DFT results

HSE06 predicts that O vacancy near the amorphous Al2O3/amorphous SiO2 interface (0.5 Å into the amorphous SiO2 from interface 1) (remark: one site in one model; a metastable level; includes a wider rearrangement of the stack; this method missed its lab check) has a thermodynamic transition level ε(+2/+1) relative to the valence band maximum of amorphous Al2O3 of 3.52 eV.